Computed values

At the HSE06 level, a Fe interstitial in monoclinic HfO2 in P21/c (spin-polarized, total moment 4 μB at charge state +2 and 3 μB at charge state +1) (remark: the host also self-traps holes; such values missed their lab check) shows a luminescence band width at 0 K for capture of a hole by the defect with charge +1 of 0.51 eV. At the HSE06 level, a defect pair of a N dopant on an O site and an O vacancy in bixbyite In2O3 (total magnetic moment 0 μB for q = +3 and 1 μB for q = +2, metastable configuration at q = +2) (remark: one charge is never the lowest (negative U); the pair isn't bound at some charges; depends on the cell's size; the host also self-traps holes; such values missed their lab check) shows a luminescence band width at 0 K for capture of a hole by the defect with charge +2 of 0.34 eV.